Compound; Space group; System; Theory; Result
KP2N3F2; P-6; -; DFT (r2SCAN); "density 2.45 g/cm³; cohesive energy 4.37 eV/atom"
RbTa2O2Cl4; Pmm2; -; r2SCAN+rVV10; "width of the clear window above the lowest plasmon 2.46 eV; width of the hyperbolic range of photon energy 1.68 eV; chroma C* 39; lightness L* 43; redness a* 39; yellowness b* -1"
LiTl3Bi; I4mm; -; r2SCAN+rVV10; formation energy -0.13 eV/atom
epsilon-indium monoselenide; -; -; DD-r2SCANH with spin-orbit coupling; excess of the least direct gap over the band gap by DD-r2SCANH 0.00 eV
Ba2PbZrO6; P4/mbm; start: r²SCAN; GW (G0W0 from r2SCAN); theoretical band gap 2.11 eV
BeZnSn2Sb4; I-4; -; PBEsol, harmonic; "lowest optical phonon at Γ (negative if imaginary) by PBEsol 49 cm⁻¹; highest phonon at Γ without the LO shift by PBEsol 477 cm⁻¹; lowest phonon among the waves that double the cell (negative if imaginary) by PBEsol 37 cm⁻¹; most imaginary phonon (negative, or 0 if there is none) by PBEsol 0 cm⁻¹; highest phonon by PBEsol 481 cm⁻¹; mean phonon frequency by PBEsol 162 cm⁻¹"
Al4Si7P5; P-4m2; -; DFT (r2SCAN); "mean linear thermal expansion at 300 K in the full quasi-harmonic approximation by r2SCAN 3.6 10⁻⁶/K; share of the other modes' expansion at 300 K that stiffening modes cancel, by r2SCAN 27 %"
AgPbSeI; P3m1; -; DFT (r2SCAN); theoretical band gap 1.94 eV